Simulation summary

ωB97M-V/SMD//B3LYP-D4 predicts that the first transition state in the aqueous cleavage of the B-O bond of B(OH)F-OSi(OH)3 (a cluster model of borosilicate glass) by HF2⁻ with NH4⁺ (3 further explicit waters, etchant at 1 mol/L, its parts already together, associative path; at this point: B-F forms) has a B-O Wiberg bond order (bond to the leaving group) of 0.91, an intrinsic atomic orbital charge on the central B of 1.00 e, an intrinsic atomic orbital charge on the leaving O of -0.89 e and a B-F Wiberg bond order (forming bond) of 0.25.